Compound & Symmetry & Theory & Voigt–Reuss–Hill shear modulus [GPa] & Modulus of elasticity (Hill average) [GPa] & Elastic stiffness c11 [GPa] & Elastic stiffness c12 [GPa] & Elastic stiffness c13 [GPa] & Elastic stiffness c33 [GPa] \\
\hline
rhombohedral Cd7S5Te2 & R3m & DFT-PBEsol & 15.56 & 42.53 & 78.84 & 42.31 & 37.53 & 86.69 \\